r2SCAN+rVV10 predicts that the reaction [C6H6N]* + Ru(C6H6)(chd) → [C6H6N]Ru(C6H6)* + chd (Ru(C6H6)(chd) = (benzene)(1,3-cyclohexadiene)ruthenium) at a full inhibitor layer of aniline (bound by aniline → C6H6N* + ½ H2; 4.5 per nm²), less one molecule per cell, on bare TiN(100) (1.78 nm² cell) (remark: not checked against measurements; a spectator ligand has slipped on or left its metal; the separated products may be too high) has a ΔE, separated reactants → separated products of 1.15 eV.